Relaxed structures from a DFT study of the etch step *Zn + *OH + HF(g) → *Zn-F + H2O(g) (HF turning OH into H2O) on hydroxylated wurtzite ZnO(0001), with 5.6 bridging OH per nm²

They can include metastable forms and reference structures, such as a clean host or a free molecule. Learned potentials proposed many of the starting structures, and made any amorphous part.

A slab (FH11O53Zn48), relaxed in r2SCAN+rVV10 with the first 54 atoms held:
113
Lattice="11.174 0 0 -5.587 9.677 0 0 0 27.5" pbc="T T F"
H 0.863 1.576 6
H 6.45 1.576 6
H 0.863 4.802 6
H 6.45 4.801 6
H 0.863 8.027 6
H 6.45 8.027 6
O 0.86 1.577 6.964
O 6.447 1.577 6.964
O 3.672 3.197 6.997
O 9.259 3.197 6.997
O 0.86 4.803 6.964
O 6.447 4.803 6.964
O -1.915 6.423 6.997
O 3.672 6.423 6.997
O 0.86 8.028 6.964
O 6.447 8.029 6.964
O -1.915 9.648 6.997
O 3.672 9.649 6.997
Zn 4.475 1.585 7.592
Zn 10.062 1.585 7.592
Zn 1.898 3.19 7.625
Zn 7.486 3.19 7.625
Zn -1.112 4.81 7.592
Zn 4.475 4.81 7.592
Zn -3.689 6.416 7.625
Zn 1.899 6.416 7.625
Zn -1.112 8.036 7.592
Zn 4.475 8.036 7.592
Zn -3.689 9.642 7.625
Zn 1.898 9.642 7.625
O 4.606 1.587 9.586
O 10.193 1.587 9.586
O 1.751 3.179 9.559
O 7.339 3.179 9.559
O -0.981 4.812 9.586
O 4.606 4.812 9.586
O 1.752 6.405 9.559
O 7.339 6.405 9.559
O -0.981 8.038 9.586
O 4.606 8.038 9.586
O -3.836 9.63 9.559
O 1.751 9.63 9.559
Zn 3.638 3.2 10.166
Zn 9.225 3.2 10.166
Zn -1.949 6.425 10.166
Zn 3.638 6.425 10.166
Zn -1.949 9.651 10.166
Zn 3.638 9.651 10.166
Zn 0.864 1.565 10.272
Zn 6.451 1.565 10.272
Zn 0.864 4.791 10.272
Zn 6.451 4.79 10.272
Zn 0.864 8.016 10.272
Zn 6.451 8.016 10.272
O 3.575 3.192 12.132
O 9.164 3.193 12.124
O -2.006 6.419 12.125
O 3.587 6.421 12.127
O -2.001 9.641 12.127
O 3.581 9.642 12.125
O 0.891 1.575 12.233
O 6.469 1.574 12.23
O 0.891 4.8 12.233
O 6.469 4.802 12.229
O 0.887 8.03 12.228
O 6.474 8.023 12.229
Zn 4.553 1.58 12.683
Zn 10.143 1.579 12.664
Zn -1.03 4.806 12.664
Zn 4.553 4.805 12.683
Zn -1.028 8.028 12.682
Zn 4.559 8.034 12.682
Zn 1.778 3.188 12.97
Zn 7.359 3.188 12.952
Zn 1.785 6.421 12.951
Zn 7.368 6.411 12.959
Zn -3.802 9.633 12.952
Zn 1.781 9.642 12.96
O 4.521 1.577 14.61
O 10.118 1.584 14.589
O -1.055 4.797 14.589
O 4.522 4.803 14.61
O -1.045 8.015 14.609
O 4.542 8.044 14.609
O 1.777 3.19 15.001
O 7.372 3.191 14.958
O 1.807 6.433 14.954
O 7.389 6.406 14.964
O -3.78 9.625 14.955
O 1.801 9.651 14.965
Zn 3.707 3.19 15.324
Zn 9.291 3.191 15.266
Zn -1.87 6.405 15.315
Zn 3.721 6.429 15.31
Zn -1.867 9.629 15.311
Zn 3.716 9.654 15.316
Zn 0.671 1.563 15.542
Zn 0.673 4.817 15.54
Zn 6.257 1.58 15.571
Zn 6.258 4.802 15.571
Zn 0.685 8.031 15.569
Zn 6.273 8.026 15.568
O 10.88 0.024 16.684
F -0.385 3.189 16.696
O 5.276 3.189 16.698
O -0.292 6.357 16.683
O 5.288 6.434 16.692
O -0.301 9.622 16.693
H 10.752 0.145 17.629
H -0.421 6.238 17.628
H 5.161 6.45 17.644
H -0.429 9.604 17.645
H 5.156 3.187 17.651
